Calculations on an O atom (neighbours Ga at 1.88 Å (which has 5 O), In at 2.03 Å (5 O), In at 2.15 Å (6 O); 2.77 Å from the defect) at interstitial H (charge -1; as H on metal; nearest metals Zn at 1.8 Å, In at 1.8 Å, In at 2.8 Å, Ga at 2.9 Å and In at 3.0 Å) in amorphous 4:1:1 indium-gallium-zinc oxide with r²SCAN ΔSCF (remark: not checked against measurements; a learned potential made the glass; usually not the lowest form at this charge; without the cell's charged background, about 0.2 eV higher per unit of positive charge) yield an EB(O 1s) − ⟨EB(O 1s, defect-free film)⟩ of -0.04 eV.

With r²SCAN+rVV10, we obtain for the removal of one surface atom as AlF3(g) on AlN(0001), with NH2 on three in four of the top Al atoms and NH3 on the rest, after adsorbing 6.0 HF per nm² (1.00 nm² cell) (remark: not checked against measurements; an upper bound; the polar slab has an unscreened field) a lowest removal energy found among the sites, with any ligands supplied by the surface of 8.24 eV.

With optB88-vdW//rev-vdW-DF2, we obtain for the reaction MoO(NH)* → Mo(OH)N* on Mo/N-terminated β-Mo2N(001) (remark: this method puts whole depositions too far uphill) a reaction energy E_rxn, non-interacting separate adsorbates of 0.81 eV.

With hybrid DFT (HSE06), we obtain for C_Si in β-silicon nitride (charge -3, spin 1/2, about C1 symmetry, nucleus: Si with 4 N at 1.71 to 2.13 Å and 1 C at 1.94 Å, 1.94 Å from the atom with the most spin) (remark: this charge is never the stable one; the isotropic part lacks core polarization) an isotropic hyperfine constant a(²⁹Si) of 28.2 MHz and a ²⁹Si anisotropic HFCC A_aniso (A∥ = A_iso + 2A_aniso) of 1.61 MHz.